Simulation summary

formula, case, theory, remark, result
CH3CH* → CH3* + CH* on Ru/Si-terminated RuSi(110) with the CsCl structure, -, optB88-vdW//rev-vdW-DF2, not checked against measurements, ΔE of reaction with adsorbates at infinite separation 0.29 eV
bare Cu(111) surface, "reaction [C2F3O2]* + HfCl4 → Cl* + [C2F3O2]HfCl3* at a full inhibitor layer of CF3COOH (bound by CF3COOH → C2O2F3* + ½ H2; 6.1 per nm²), less one molecule per cell,, 1.48 nm² periodic slab, gas held at 10 Pa", transition-state theory on rev-vdW-DF2//r2SCAN+rVV10, "not checked against measurements; from a constrained structure, not a true saddle; the product can fall back, so it assumes a further step that takes 1 s; the top may be a constrained point on the way into the layer; with estimated vibrations", "common logarithm of the net per-site reaction rate in s⁻¹ at 150 °C, competition from other reactions ignored -2.6; common logarithm of the net per-site reaction rate in s⁻¹ at 250 °C, competition from other reactions ignored -4.4; common logarithm of the net per-site reaction rate in s⁻¹ at 350 °C, competition from other reactions ignored -5.6"
a free-standing (001) film of 6 cation layers cut from brookite (Pbca) TiO2, "indexed on a 9.2 × 5.4 × 5.1 Å cell, with 2 × (O replaced by NH) on each face per 50 Å² cell", r2SCAN+rVV10, not checked against measurements, "relative change in interlayer spacing from the bulk value for cation layers 1 and 2 (layer 1 at the surface, mean of the two faces) -5.2 %; relative change in interlayer spacing from the bulk value for cation layers 2 and 3 (layer 1 at the surface, mean of the two faces) 0.7 %; relative change in interlayer spacing from the bulk value for cation layers 3 and 4 (layer 1 at the surface, mean of the two faces) -0.5 %"
pristine Co(0001), "surface Co atom (bonded to 9 Co, and to C of the adsorbate; 0.1 Å above the adsorbate-free surface's top heavy atom; one of 6 alike) beside reacted InMe3 (split into CH3In (on Co) and 2 × CH3 (on Co)), adsorption density 1.19 nm⁻²", PBEsol ΔSCF on r2SCAN+rVV10 geometries, "its lab check passed, but had no case like this; its calibration, in a metal, may not carry over; other products may be lower; about the mean of a spin-split line", "Co 2p3/2 BE (vs. EF, one-point calibration to experiment) 778.21 eV"